First-principles data

BEEF-vdW against the same mixture relaxed again predicts that Cs$_{5}$Ba$_{4}$Nb$_{4}$O$_{16}$ (Cmmm, #65) (compare: mixture) (remark: relaxed again to a b axis 19% longer than its try's) has an E(compound) − E(competing-phase mixture) in BEEF-vdW of 82 meV atom⁻¹.

r2SCAN meta-GGA predicts that Cs$_{2}$CuAsSe$_{4}$ (100) (I$\bar{4}$, #82) has an E$_{surf}$ of 0.2 J/m2.

r2SCAN meta-GGA gives Be$_{2}$BPN$_{4}$ (I$\bar{4}$, #82) a r2SCAN full-QHA average linear CTE at room temperature of 3.1 ppm/K and a fraction of the positive contribution to thermal expansion canceled by modes with negative Grüneisen parameters at room temperature (r2SCAN) of 0.00 %.

r2SCAN meta-GGA gives MgHfZr2N4 (P4/mmm) a mean atomic volume of 12 Å³/atom.